DFT results

Within TASK, a (010) slab of AuGaSe2 [Pna2_1] (8.5 Å slab) is found to have an electron affinity of 3.3 eV.

Within r2SCAN meta-GGA, a (001) slab of Pd4Te [P-42_1c] (11.5 Å slab) is found to have a density of electronic states g(E) within roughly 0.2 eV on either side of the Fermi level of 0.612 states/eV per atom.

Within GGA-PBEsol, the (10-10) surface of CoV [P63/mmc] (4.1 Å film) is found to have a WF of 4.6 eV.

A Vac_Zr⁰ center (3-fold site) in Zr3C2Sn MAX phase (relative to the pure elements, supercell of 36 atoms) was studied in r2SCAN+SOC (remark: doubtful: it includes the strain energy of another functional's geometry), where its formation energy equals 4.9 eV.